YCu2Ga2 (space group #129), neutral Ga monovacancy (V_Ga) (5-fold site), supercell of 30 atoms by r2SCAN → density of states within about 0.4 eV of the Fermi level 0.480 states/eV per atom
In3Te (space group #62), (001) surface plane, t_film = 6.5 Å by PBEsol → surface energy 0.30 J/m2
TeP2O6F2 (space group P-3) by rev-vdW-DF2 → volume 14.4 Å³/atom
V4AgGaC2 (space group #187), (11-20) surface plane, t_film = 4.3 Å by PBEsol → calculated band gap 0.00 eV
Zr2NiP2 (space group #194) by r2SCAN+SOC → calculated band gap 0.00 eV
ScMnRuSi2 (space group #119), neutral Si monovacancy (V_Si), 25-atom supercell, elemental reference states by MACE-MPA-0 (machine-learned potential) → formation energy 2.92 eV
TlCNS (space group #57), (010) surface plane, t_film = 6.7 Å by HSE06 → ionization energy 6.42 eV
V4AgAuS8 (space group #8) by LDA (remark: doubtful: it includes the strain energy of another functional's geometry) → energy of mixing from V2AuS4 and V2AgS4 in the Imm2 structure -1.948 meV/atom
Zn3In2Se6 (space group #146), substitutional Hg impurity at the In site (Hg_In) (site 2 of 2), 1 in every 6 substituted by HSE06 → calculated widest gap near the Fermi level 1.708 eV, calculated gap between filled and empty levels 0.000 eV
Y3LuZn4P4O4 (space group #6) by r2SCAN → formation energy -2.10 eV/atom
ScSb3S6 (space group P21/m), Cl substituting for S (site 4 of 6), 1 in 24 by rVV10 → calculated widest gap near the Fermi level 0.579 eV, calculated gap between filled and empty levels 0.000 eV
Ba2CaRuO6 (space group #225), substitutional Ta impurity at the Ca site (Ta_Ca), 1 in every 4 substituted by r2SCAN+D3(BJ)-ATM (remark: not the ground state) → substitution energy -4.40 eV